compound; case; functional; remark; result
a-InGaO (In:Ga = 1:1); "In atom (bonded to 4 O; to 5 O without the defect; 2.25 Å from the defect) at an O vacancy holding two H (charge +2; as one H on metal and a hydroxyl; the missing O was bonded to 2 In and 1 Ga; nearest metals Ga at 1.9 Å, In at 2.3 Å, In at 2.3 Å, Ga at 3.6 Å and In at 3.7 Å)"; LAK on r2SCAN geometries; "such values missed their lab check, which had only other elements; a learned potential made the glass"; quadrupole coupling C_Q of ¹¹⁵In -236 MHz
amorphous In-Ga oxide (In:Ga = 1:2); In atom (bonded to 5 O at 2.09 to 2.18 Å), defect-free, quenched sample 1; DFT (r2SCAN); "such values missed their lab check, which had only other elements; a learned potential made the glass"; "quadrupole coupling C_Q of ¹¹⁵In 211 MHz; field-gradient asymmetry η 0.86"
reduced-density amorphous InGaZnO4 (ρ = 5.24 g cm⁻³); In atom (bonded to 5 O at 2.07 to 2.18 Å), quenched sample no. 6, free of defects; HSE06 on r2SCAN geometries; "such values missed their lab check, which had only other elements; a learned potential made the glass"; quadrupole coupling C_Q of ¹¹⁵In 283 MHz
a-InGaO (In:Ga = 2:1); "In atom (bonded to 5 O; 2.75 Å from the defect) at interstitial H (charge -1; as a hydroxyl; nearest metals Ga at 2.4 Å, In at 2.7 Å, In at 2.8 Å, In at 2.8 Å and In at 3.2 Å)"; DFT (r2SCAN); "such values missed their lab check, which had only other elements; a learned potential made the glass; it may ionize in a larger cell; metals trap two of the electrons, and in HSE06 such forms are almost never as stable as charge +1"; "quadrupole coupling C_Q of ¹¹⁵In 139 MHz; field-gradient asymmetry η 0.44"
amorphous In-Ga-Zn oxide (In:Ga:Zn = 2:2:1); In atom (bonded to 6 O at 2.09 to 2.27 Å), defect-free, quenched sample 5; HSE06 on r2SCAN geometries; "such values missed their lab check, which had only other elements; a learned potential made the glass"; quadrupole coupling C_Q of ¹¹⁵In 166 MHz
amorphous In-Ga oxide (In:Ga = 3:1); In atom (bonded to 5 O at 2.09 to 2.20 Å), defect-free, quenched sample 3; DFT (r2SCAN); "such values missed their lab check, which had only other elements; a learned potential made the glass; the sign means little, as η is near 1"; "quadrupole coupling C_Q of ¹¹⁵In 101 MHz; field-gradient asymmetry η 0.95"
amorphous 5:1:6 indium-gallium-zinc oxide; In atom (bonded to 6 O at 2.06 to 2.28 Å), quenched sample no. 1, free of defects; DFT (r2SCAN); "such values missed their lab check, which had only other elements; a learned potential made the glass"; "quadrupole coupling C_Q of ¹¹⁵In 176 MHz; field-gradient asymmetry η 0.88"
amorphous 1:4:1 indium-gallium-zinc oxide; "In atom (bonded to 5 O; 4.00 Å from the defect) at an O vacancy (charge 0; the missing O was bonded to 3 Ga; nearest metals Ga at 1.4 Å, Ga at 1.6 Å, Ga at 2.1 Å, Ga at 2.8 Å and Ga at 3.4 Å)"; LAK on r2SCAN geometries; "such values missed their lab check, which had only other elements; a learned potential made the glass"; quadrupole coupling C_Q of ¹¹⁵In -274 MHz
a-InZnO (In:Zn = 1:1); In atom (bonded to 5 O at 2.04 to 2.28 Å), quenched sample no. 3, free of defects; HSE06 on r2SCAN geometries; "such values missed their lab check, which had only other elements; a learned potential made the glass"; quadrupole coupling C_Q of ¹¹⁵In -406 MHz
amorphous 4:2:3 indium-gallium-zinc oxide; "In atom (bonded to 5 O; 3.73 Å from the defect) at interstitial H (charge -1; as a hydroxyl; nearest metals In at 2.6 Å, In at 2.7 Å, In at 2.8 Å, In at 2.8 Å and Zn at 3.1 Å)"; LAK on r2SCAN geometries; "such values missed their lab check, which had only other elements; a learned potential made the glass; it may ionize in a larger cell; metals trap two of the electrons, and in HSE06 such forms are almost never as stable as charge +1; includes a lasting rearrangement of the glass"; quadrupole coupling C_Q of ¹¹⁵In -108 MHz
amorphous In2O3; "In atom (bonded to 5 O; 2.75 Å from the defect) at interstitial H (charge +1; as a hydroxyl; nearest metals In at 2.7 Å, In at 2.8 Å, In at 3.1 Å, In at 3.2 Å and In at 3.2 Å)"; DFT (r2SCAN); "such values missed their lab check, which had only other elements; a learned potential made the glass; includes a lasting rearrangement of the glass"; "quadrupole coupling C_Q of ¹¹⁵In -208 MHz; field-gradient asymmetry η 0.30"
amorphous In-Ga-Zn oxide (In:Ga:Zn = 3:1:1); "In atom (bonded to 5 O; 3.89 Å from the defect) at an O vacancy (charge 0; the missing O was bonded to 2 In and 1 Ga; nearest metals Ga at 1.6 Å, In at 1.9 Å, In at 2.6 Å, In at 3.5 Å and In at 3.7 Å)"; LAK on r2SCAN geometries; "such values missed their lab check, which had only other elements; a learned potential made the glass; it may ionize in a larger cell"; quadrupole coupling C_Q of ¹¹⁵In 135 MHz
amorphous 3:1:2 indium-gallium-zinc oxide; "In atom (bonded to 5 O; 2.89 Å from the defect) at interstitial H (charge -1; as a hydroxyl; nearest metals Zn at 2.4 Å, Zn at 2.4 Å, Zn at 2.5 Å, In at 2.8 Å and In at 2.9 Å)"; LAK on r2SCAN geometries; "such values missed their lab check, which had only other elements; a learned potential made the glass; metals trap two of the electrons, and in HSE06 such forms are almost never as stable as charge +1"; quadrupole coupling C_Q of ¹¹⁵In -264 MHz
a-InZnO (In:Zn = 2:1); "In atom (bonded to 5 O and 1 H; to 6 O without the defect; 2.13 Å from the defect) at an O vacancy holding one H (charge +1; as H on metal; the missing O was bonded to 3 In and 1 Zn; nearest metals Zn at 1.8 Å, In at 2.1 Å, In at 2.3 Å, In at 2.6 Å and In at 3.4 Å)"; LAK on r2SCAN geometries; "such values missed their lab check, which had only other elements; a learned potential made the glass"; quadrupole coupling C_Q of ¹¹⁵In 280 MHz
amorphous 5:1:3 indium-gallium-zinc oxide; In atom (bonded to 6 O at 2.04 to 2.49 Å), quenched sample no. 2, free of defects; r2SCAN with semicore states; "such values missed their lab check, which had only other elements; a learned potential made the glass"; quadrupole coupling C_Q of ¹¹⁵In 312 MHz
amorphous 1:3:2 indium-gallium-zinc oxide; In atom (bonded to 5 O at 2.09 to 2.18 Å), quenched sample no. 4, free of defects; DFT (r2SCAN); "such values missed their lab check, which had only other elements; a learned potential made the glass"; "quadrupole coupling C_Q of ¹¹⁵In -231 MHz; field-gradient asymmetry η 0.35"
a-InZnO (In:Zn = 5:1); "In atom (bonded to 6 O; to 5 O without the defect; 2.63 Å from the defect) at interstitial H (charge -1; as a hydroxyl; nearest metals In at 2.4 Å, In at 2.6 Å, In at 2.6 Å, In at 2.9 Å and In at 3.0 Å)"; LAK on r2SCAN geometries; "such values missed their lab check, which had only other elements; a learned potential made the glass; it may ionize in a larger cell; metals trap two of the electrons, and in HSE06 such forms are almost never as stable as charge +1; includes a lasting rearrangement of the glass"; quadrupole coupling C_Q of ¹¹⁵In 105 MHz
amorphous 4:1:1 indium-gallium-zinc oxide; "In atom (bonded to 6 O; 3.42 Å from the defect) at an O vacancy (charge +2; the missing O was bonded to 2 In and 2 Zn; nearest metals In at 2.0 Å, Zn at 2.4 Å, In at 2.7 Å, Zn at 2.8 Å and In at 3.4 Å)"; HSE06 on r2SCAN geometries; "such values missed their lab check, which had only other elements; a learned potential made the glass; includes a lasting rearrangement of the glass"; quadrupole coupling C_Q of ¹¹⁵In 220 MHz
amorphous 1:1:4 indium-gallium-zinc oxide; "In atom (bonded to 5 O; 3.77 Å from the defect) at an O vacancy (charge +2; the missing O was bonded to 1 In, 1 Ga and 1 Zn; nearest metals Ga at 1.9 Å, In at 2.1 Å, Zn at 2.3 Å, Zn at 3.2 Å and Zn at 3.3 Å)"; DFT (r2SCAN); "such values missed their lab check, which had only other elements; a learned potential made the glass; includes a lasting rearrangement of the glass"; "quadrupole coupling C_Q of ¹¹⁵In 199 MHz; field-gradient asymmetry η 0.41"
amorphous 10:1:1 indium-gallium-zinc oxide; "In atom (bonded to 5 O; 3.79 Å from the defect) at an O vacancy (charge +2; the missing O was bonded to 4 In; nearest metals In at 2.1 Å, In at 2.3 Å, In at 2.7 Å, In at 2.9 Å and In at 3.2 Å)"; DFT (r2SCAN); "such values missed their lab check, which had only other elements; a learned potential made the glass"; "quadrupole coupling C_Q of ¹¹⁵In 316 MHz; field-gradient asymmetry η 0.07"
amorphous 2:1:1 indium-gallium-zinc oxide; "In atom (bonded to 6 O; 3.97 Å from the defect) at an O vacancy (charge +2; the missing O was bonded to 2 Ga and 1 Zn; nearest metals Zn at 2.0 Å, Ga at 2.2 Å, Ga at 2.3 Å, Ga at 2.5 Å and Ga at 3.3 Å)"; DFT (r2SCAN); "such values missed their lab check, which had only other elements; a learned potential made the glass"; "quadrupole coupling C_Q of ¹¹⁵In 206 MHz; field-gradient asymmetry η 0.84"
amorphous In-Ga-Zn oxide (In:Ga:Zn = 2:1:3); In atom (bonded to 5 O at 2.11 to 2.21 Å), defect-free, quenched sample 2; r2SCAN with semicore states; "such values missed their lab check, which had only other elements; a learned potential made the glass"; quadrupole coupling C_Q of ¹¹⁵In -126 MHz
amorphous 2:3:1 indium-gallium-zinc oxide; "In atom (neighbours O at 2.07, 2.08, 2.11, 2.20, 2.27 and 2.35 Å; nearest metal In at 3.03 Å; 3.05 Å from the defect) at interstitial H (charge +1; as a hydroxyl; nearest metals In at 2.7 Å, In at 2.8 Å, In at 2.9 Å, In at 2.9 Å and In at 3.0 Å)"; LAK on r2SCAN geometries; "such values missed their lab check, which had only other elements; a learned potential made the glass"; "quadrupole coupling C_Q of ¹¹⁵In 190 MHz; field-gradient asymmetry η 0.36"